Computed values

DFT (PBEsol) run on beta-Y2Si2O7 (space group C2/m) finished: shortest Y–X distance (X any atom) = 2.233 Å